Calculated properties

With HSE06 + transition-state theory with r2SCAN prefactors, we obtain for H_O (one H on an O site) in amorphous In-Ga-Zn oxide with In:Ga:Zn = 10:1:1 (site-averaged) (remark: a learned potential made the glass; not checked against measurements; in r2SCAN it would probably ionise first at some sites) a common logarithm of the jump frequency in s⁻¹ for the lowest-barrier H migration step among metal cations, charge state +1, at 100 °C of -8.5, a common logarithm of the jump frequency in s⁻¹ for the lowest-barrier H migration step among metal cations, charge state +1, at 250 °C of -2.2 and a common logarithm of the jump frequency in s⁻¹ for the lowest-barrier H migration step among metal cations, charge state +1, at 400 °C of 1.2.
With HISS + transition-state theory with r2SCAN prefactors, we obtain for H_O (one H on an O site) in amorphous In-Ga-Zn oxide with In:Ga:Zn = 5:1:6 (site-averaged) (remark: a learned potential made the glass; not checked against measurements; in r2SCAN it would probably ionise first at some sites) a log₁₀ Γ (Γ in s⁻¹), minimum-barrier hop from metal-bonded H to hydroxyl, charge +1, T = 100 °C of -4.2, a log₁₀ Γ (Γ in s⁻¹), minimum-barrier hop from metal-bonded H to hydroxyl, charge +1, T = 250 °C of 0.7 and a log₁₀ Γ (Γ in s⁻¹), minimum-barrier hop from metal-bonded H to hydroxyl, charge +1, T = 400 °C of 3.5.